First-principles data

Calculations on In$_{7}$N$_{3}$As$_{3}$Sb (No. 44) (uniaxially strained by -2.4% along [001]) with DFT-PBEsol yield a lowest zone-center optical phonon frequency (negative if imaginary) of 24.08 1/cm.
Calculations on Au$_{2}$ZnGe (No. 225) with DFT-PBEsol yield a lowest zone-center optical phonon frequency (negative if imaginary) of 66.85 1/cm.